[rev-vdW-DF2 on r²SCAN+rVV10 geometries] Y single atom + V_Se(top) in free-standing 1T-PtSe2 monolayer (remark: the same calculation in r2SCAN+rVV10 missed its lab check): energy relative to the free atom (at the transition state for passing through) = -4.66 eV, energy relative to an adatom on the pristine sheet (at the transition state for passing through) = -0.38 eV
[rev-vdW-DF2 on r²SCAN+rVV10 geometries] Ru adatom on free-standing 1L 1H-MoSe2 with a MoSe6 nanopore (one Mo and all six Se bonded to it absent) (remark: the same calculation in r2SCAN+rVV10 missed its lab check; includes a lasting relaxation of the sheet; the empty opening is metastable): energy relative to the free atom (at the transition state for passing through) = -6.56 eV, energy relative to an adatom on the pristine sheet (at the transition state for passing through) = -3.76 eV